The reaction Ru(tmm)(CO)3 → RuC7H6O3* (in which the surface's O-H bond parts; Ru(tmm)(CO)3 = tricarbonyl(trimethylenemethane)ruthenium) on hydroxylated monoclinic HfO2(-111) slab with a terminal OH density of 2.3 nm⁻² and a bridging OH density of 2.3 nm⁻² (1.31 nm² of surface per supercell) was studied in r2SCAN+rVV10, where its dTS(C–O) of the bond formed in the reaction equals 1.97 Å, its O–H separation at the saddle point for the bond that breaks equals 1.48 Å, its lower bound for the imaginary normal-mode frequency of the first-order saddle point equals 209 1/cm and its ΔZPE‡ relative to the separated reactants equals 0.00 eV.